* CaAgIn (I4/mmm), on the lattice of CaMgIn: WC density of states within about 0.2 eV of the Fermi level 0.611 states/eV per atom